Calculated properties

Q: What does r2SCAN meta-GGA give for Ti2NbRh3 (P4/mmm, no. 123)?
A: The density of states within about 0.2 eV of the Fermi level is 0.902 states/eV per atom.

Q: What does HSE06 hybrid DFT give for CrRh3 (P-6m2, no. 187)?
A: The density of states within about 0.2 eV of the Fermi level is 0.677 states/eV per atom and the mean Fermi velocity is 5.660 10⁵ m/s.

Task: estimate the r²SCAN+SOC result for the (100) Sr2Cu2Zn surface (Immm, no. 71) (8.5 Å thick film).
Answer: density of states within about 0.2 eV of the Fermi level 0.616 states/eV per atom

Q: What does r²SCAN+SOC give for the (10-10) La6In2Al surface (P-62m, no. 189) (21.9 Å thick film)?
A: The density of states within about 0.2 eV of the Fermi level is 1.361 states/eV per atom.